Calculated properties

Sr3Pt4In7 (C2/m, monoclinic) / r²SCAN / states at the Fermi level 0.38 per eV per atom
Ag2PtBr8 (C2/m, monoclinic) / r2SCAN+rVV10 / hole mass (at 8° from the normal to the bc plane) 1.8 m_e / hole mass (along b) 2.5 m_e / hole mass (at 8° from c) 6.6 m_e
Cr(SO4)F (P-1, triclinic) / r2SCAN+U / elastic constant (C44) 54.5 GPa / elastic constant (C55) 63.5 GPa / elastic constant (C66) 20.9 GPa / elastic constant (C14) 5.5 GPa / elastic constant (C15) -22.7 GPa / elastic constant (C16) -26.4 GPa
CrMn5Co2 (I4/mmm) / r²SCAN (remark: metallic, and in good metals electrons carry most of the heat) / bulk over shear modulus 1.38 / longitudinal sound speed 5.45 km/s / transverse sound speed 3.31 km/s / mean sound speed 3.66 km/s / Debye temperature 465 K / minimum lattice thermal conductivity 1.2 W/(m K)
Sc5TiAu4 (P4/mmm, tetragonal) / r²SCAN / states at the Fermi level 0.68 per eV per atom
Li2GeBr4 (Fdd2) / r2SCAN+rVV10 / volume 25.0 Å³ per atom
cubic quadruple perovskite PbMn7O12 / r2SCAN+U (remark: metallic, and in good metals electrons carry most of the heat) / bulk over shear modulus 2.69 / longitudinal sound speed 6.82 km/s / transverse sound speed 3.40 km/s / mean sound speed 3.81 km/s / Debye temperature 521 K / minimum lattice thermal conductivity 1.6 W/(m K)
Zr2MnNi3 (P63/mmc) / r²SCAN / plasma frequency 1.97 eV / rms Fermi velocity 1.55 ×10⁵ m/s / resistivity times mean free path 21.9 ×10⁻¹⁶ Ω m² / lowest plasma frequency 1.92 eV / highest plasma frequency 2.06 eV / resistivity times mean free path along best axis 19.7 ×10⁻¹⁶ Ω m²
Mg(HF2)2 (Fddd, orthorhombic) / r²SCAN / energy of formation -2.54 eV per atom
VPN3 (Amm2) / r²SCAN / log moment slope with log volume 1.63 / hydrostatic bulk modulus 200 GPa
Ti3Ni2Pd2As4 (Pm) / r²SCAN / shear modulus 62.6 GPa / Young's modulus 164 GPa / Poisson ratio 0.31 / density 7.48 g/cm³ / hydrostatic bulk modulus 143 GPa / universal anisotropy index 0.16
ordered Ba0.5Ca0.5InI3 (R3, rhombohedral) / r2SCAN+rVV10 / computed least direct gap 3.26 eV / computed band gap with spin-orbit coupling 2.97 eV
CuInHfTe2Se (Cmcm, orthorhombic) / r2SCAN+rVV10 / electron mass (along a) 0.13 m_e / electron mass (along c) 0.47 m_e / electron mass (along b) 0.88 m_e
K3TlF4 (Amm2, orthorhombic) / r²SCAN / density 4.21 g/cm³
KTlSc2S4 (P-6m2, hexagonal) / HSE06 / computed least direct gap 3.24 eV / computed band gap with spin-orbit coupling 1.96 eV / computed least direct gap with spin-orbit coupling 3.22 eV
Er5Bi3 (Pnma, orthorhombic) / r2SCAN+rVV10 / electrons per atom (filled shells, Er 5d) 2.2 / band centre from the Fermi level (filled shells, Er 5d) -1.96 eV / electrons per atom (filled shells, Bi 6s) 1.6 / band centre from the Fermi level (filled shells, Bi 6s) -11.58 eV / electrons per atom (filled shells, Bi 6p) 3.7 / band centre from the Fermi level (filled shells, Bi 6p) -3.20 eV
Sr2InO3Br (P4/nmm, tetragonal) / r2SCAN+rVV10 / energy above hull 25 meV/atom / cohesive energy 4.90 eV/atom / density 5.49 g/cm³
CsAgTcF6 (P-31c, trigonal) / r²SCAN / electrons per atom (filled shells, F 2p) 5.6 / band centre from the valence band top (filled shells, F 2p) -4.13 eV
Rh2InAs (P2_1/c, monoclinic) / r²SCAN / electrons per atom (filled shells, Rh 4d) 8.3 / band centre from the Fermi level (filled shells, Rh 4d) -2.57 eV / electrons per atom (filled shells, In 5s) 1.2 / band centre from the Fermi level (filled shells, In 5s) -5.66 eV / electrons per atom (filled shells, In 5p) 1.9 / band centre from the Fermi level (filled shells, In 5p) -3.20 eV
TaNiRhIr (Pmmm, orthorhombic) / r²SCAN / colour CIELAB (L*) 82 / colour CIELAB (a*) -1 / colour CIELAB (b*) -2 / colour CIELAB (C*) 2
MnNiCuIn (F-43m, cubic) / r²SCAN (remark: metallic, and in good metals electrons carry most of the heat) / bulk over shear modulus 2.92 / longitudinal sound speed 4.65 km/s / transverse sound speed 2.26 km/s / mean sound speed 2.53 km/s / Debye temperature 312 K / minimum lattice thermal conductivity 0.87 W/(m K)
ZnGa2Te2S2 (P1, triclinic) / r2SCAN+rVV10 / nearest neighbours (Ga–S) 2.30 Å / nearest neighbours (Zn–S) 2.34 Å / nearest neighbours (Ga–Te) 2.60 Å
ordered Mg0.5Cd0.5S (P3m1, trigonal) / r²SCAN / hole mass (in the ab plane) 2.2 m_e / hole mass (along c) 1.8 m_e
CrRu4Ga3 (I4/mmm) / r²SCAN / magnetisation 0.15 T / spin polarisation at Fermi level 49 %
MgZr5In4 (P4/mmm) / r²SCAN / absorption of a small sphere in water (400 to 700 nm) 15 μm²/μm³ / absorption of a small sphere in water (700 to 1350 nm) 7.3 μm²/μm³
Y2PtGe6 (Cmce) / r²SCAN / electrons per atom (filled shells, Y 4d) 2.1 / band centre from the Fermi level (filled shells, Y 4d) -2.91 eV / electrons per atom (filled shells, Pt 5d) 8.9 / band centre from the Fermi level (filled shells, Pt 5d) -4.41 eV / electrons per atom (filled shells, Ge 4s) 1.4 / band centre from the Fermi level (filled shells, Ge 4s) -9.04 eV
V4WRu5 (P4/mmm, tetragonal) / r²SCAN / energy of formation -0.21 eV per atom
Rb2LiScBr6 (Fm-3m, cubic) / r2SCAN with spin–orbit coupling / valence split off energy 0.28 eV / valence spin splitting 0.00 meV / valence spin splitting coefficient α 0.00 eV Å / conduction split off energy 0.029 eV / conduction spin splitting 0.00 meV
Sc8CO3S3 (R-3m, rhombohedral) / r²SCAN / unscreened plasma energy of free electrons 2.33 eV / least unscreened plasma energy over polarisations 1.96 eV / lowest plasmon 16.19 eV / plasmonic quality −ε1/ε2 at 633 nm 0.40 / sunlight absorbed by an opaque piece 47 % / daylight through a 10 nm film 51 %
Y5Ir2 (C2/c, monoclinic) / r²SCAN / energy of formation -0.69 eV per atom
Fe3RhIr2 (Cmmm, orthorhombic) / r²SCAN / mean Bader basin volume (Fe) 9.4 Å³ / mean Bader basin volume (Rh) 15.9 Å³ / mean Bader basin volume (Ir) 17.9 Å³
Ca2MgSn (P4/mmm, tetragonal) / r²SCAN / states at Fermi level with spin-orbit coupling 0.30 per eV per atom